Simulation summary

[r2SCAN with HSE06 band edges] Al3 In1 P4 (No. 215), W interstitial (W(i)), ordered alloy (remark: a lower state may be missing; a charge may not be stable): most positive stable charge state = 3 e
[PBEsol] AlN(10-10), with one NH2 on each top Al and one H on each top N, band of the antisymmetric Al-N stretch of NH bonded to three Al (9 modes per cell), 0.9 nm² cell: average length of the stretching bonds = 1.894 Å
[ωB97M-V/C-PCM//B3LYP-D4] Si-Si bond cleavage in SiH2(SiH3)-SiH3 (a cluster model of silicon) by OH⁻ in aqueous solution, 1 M etchant, 4 more waters treated explicitly, associative channel (remark: this method missed its lab check): G(reactant complex) − G(separated reactants) at 25 °C = 34.8 kJ/mol, Gibbs energy of activation Δ‡G for TS1 measured from the isolated reactants (formation of the Si-O bond, 25 °C) = 43.7 kJ/mol, G(first intermediate, adduct) − G(separated reactants) at 25 °C = 30.8 kJ/mol, relative Gibbs energy of TS2 (Si-Si cleavage, 25 °C, separated reactants = 0) = 48.7 kJ/mol, free energy of intermediate 2, with the bond cleaved and a new group on the centre, relative to the isolated reactants at 25 °C = 33.1 kJ/mol, Gibbs free energy of TS3 (H transfer) relative to the separated reactants at 25 °C = 40.0 kJ/mol
[PBE0-D3(BJ)/SMD//B3LYP-D4] Y-O bond breaking by OH⁻(aq) in Y2O3 modeled as an YCl2(H2O)-OY(OH)2(H2O) cluster, 3 additional explicit water molecules, 1 M etchant, hydrolysis (remark: this method missed its lab check; the metal has fewer neighbors than in many solids, so may react far more easily than its film; the metal may hold too few waters; ωB97M-V's barriers on metals are below measured ones; forms with a further bridge, which can be much lower, were left out): Gibbs energy of activation at 25 °C taken as the largest increase from the reactants or any preceding minimum = 50.9 kJ/mol, decadic logarithm of the Eyring–Polanyi rate per bond in s⁻¹ at 25 °C with etchant at 1 mol dm⁻³ = 3.9